| Crystal | Symmetry | Functional | ε′(633 nm) | ε2 at 633 nm |
|---|---|---|---|---|
| Y2Zn5Ge | Cmcm | DFT (r2SCAN) | -1.2 | 22 |
| ZrRhPtIn | I-4m2 | DFT (r2SCAN) | 13 | 26 |
| Sc3Ru2Ga | P4/mmm | DFT (r2SCAN) | 2.9 | 16 |
| Tm4Ni2InGe4 | C2/m | DFT (r2SCAN) | 6.0 | 21 |
| Pd5AgP | P4/mmm | DFT (r2SCAN) | -4.5 | 17 |
| IrAl5 | I4/mcm | DFT (r2SCAN) | 13 | 25 |
| Hf6RuRh5 | Cmmm | DFT (r2SCAN) | -3.1 | 8.9 |
| SrLaMgZn | F-43m | DFT (r2SCAN) | -7.3 | 20 |
| Rh2InGa2 | P4/mbm | DFT (r2SCAN) | 3.2 | 16 |
| Ta2Ru3Zn | P4/mmm | DFT (r2SCAN) | 17 | 32 |
| PdPtIn | C2/m | DFT (r2SCAN) | -4.2 | 21 |
| CaMg4Cu2 | P42/mnm | DFT (r2SCAN) | -21 | 13 |
| Sr2Pd2Sb3 | Cmcm | r2SCAN+rVV10 | -2.8 | 14 |
| MgPd2In | Cmcm | DFT (r2SCAN) | -8.2 | 4.4 |
| Zr2NH2 | P-3m1 | DFT (r2SCAN) | -9.9 | 11 |
| Mg2HfIr3 | Cmmm | DFT (r2SCAN) | -5.1 | 19 |
| CaSc6Se8 | Fm-3m | DFT (r2SCAN) | 2.4 | 0.87 |
| Mg4In5Bi | Pmmm | DFT (r2SCAN) | -36 | 23 |
| Ba3Pt2Au | Cmmm | DFT (r2SCAN) | 12 | 15 |
| Y2Ni3PdSi4 | P-4m2 | DFT (r2SCAN) | -1.8 | 13 |
| La3Pt7B2 | R-3m | DFT (r2SCAN) | -2.1 | 22 |
| Ca2TiIr4Si3 | P-4m2 | DFT (r2SCAN) | 4.6 | 17 |
| Mn2Rh4GaGe | R-3m | DFT (r2SCAN) | 3.3 | 20 |
| LaPd6In | P4/mmm | DFT (r2SCAN) | 4.3 | 26 |